Calculated properties

zirconium adatom on aluminum (110) by transition-state theory on RPBE with r2SCAN+rVV10's prefactor (remark: the same calculation in r2SCAN+rVV10 missed its lab check on barriers; the adatom is metastable, as it's lower once it enters or rearranges the surface; the prefactor is assumed, and may be tenfold off) -> single-path rate of place exchange between adatom and surface atom at 25 °C 1.1e+11 s⁻¹